DFT results

## hafnium mononitride (HfN) (Fm3̄m), Ca impurity, rich limits set by the pure elements or spontaneous vacancies, ignoring other compounds
r2SCAN results
remark: this method missed its lab check
equilibrium E_a for Hf-vacancy-assisted diffusion from the ground-state site, Hf-rich: 5.62 eV
equilibrium activation energy Q for diffusion via Hf vacancies in the N-rich limit, measured from its lowest-energy site: 4.73 eV

## HfC (Fm-3m), dissolved Pd, rich limits set by the pure elements or spontaneous vacancies, ignoring other compounds
PBEsol on r2SCAN geometries results
remark: the same calculation in r2SCAN missed its lab check; this route is in doubt
equilibrium E_a for Hf-vacancy-assisted diffusion from the ground-state site, Hf-rich: 13.16 eV
equilibrium activation energy Q for diffusion via Hf vacancies in the C-rich limit, measured from its lowest-energy site: 10.13 eV